crystal; symmetry; case; functional; result
TiIrSi; Pnma; -; r2SCAN meta-GGA; "a-axis lattice constant 6.258 Å; unit-cell edge length b 3.851 Å; c 7.199 Å; mass density 10.27 g cm⁻³; average nearest-neighbor distance 2.481 Å; average distance from Si to its 9 nearest neighbors 2.566 Å"
TaMoS3Se; P3m1; Bi incorporated on the Se sublattice (next to 3 Ta), sublattice concentration 1/6; r²SCAN+D3(BJ); "a-axis lattice constant 3.254 Å; c 25.43 Å; average distance from the dopant site to its 3 nearest neighbors 3.044 Å; lattice volume change on a per-atom basis 0.590 %"
Fe3Ni; Immm; -; DFT (PBEsol); "a-axis lattice constant 2.876 Å; unit-cell edge length b 3.933 Å; c 7.848 Å; mass density 8.464 g cm⁻³; average nearest-neighbor distance 2.419 Å; minimum interatomic distance 2.414 Å"
RuCu3Al8; Pm-3m; Zn incorporated on the Cu sublattice, sublattice concentration 1/6; r2SCAN meta-GGA; "a-axis lattice constant 5.798 Å; average distance from the dopant site to its 8 nearest neighbors 2.576 Å; lattice volume change on a per-atom basis 1.025 %"
Pd3AuCu; C2/c; -; r2SCAN meta-GGA; "a-axis lattice constant 4.806 Å; unit-cell edge length b 13.76 Å; c 4.811 Å; mass density 12.94 g cm⁻³; average nearest-neighbor distance 2.727 Å; lattice parameter β (conventional cell) 110.6 °"
CuFeCoGe2; Pmma; Li incorporated on the Cu sublattice, with 25% lithium; r2SCAN meta-GGA; "a-axis lattice constant 4.900 Å; unit-cell edge length b 3.885 Å; c 6.583 Å; average distance from the dopant site to its 12 nearest neighbors 2.587 Å; lattice volume change on a per-atom basis -0.088 %"
PtAu2Sn3; R-3c; -; r2SCAN meta-GGA; "a-axis lattice constant 7.336 Å; c 16.89 Å"
Y6Sb2AsTe3; P-1; -; r2SCAN meta-GGA; "a-axis lattice constant 4.313 Å; unit-cell edge length b 8.713 Å; c 9.723 Å"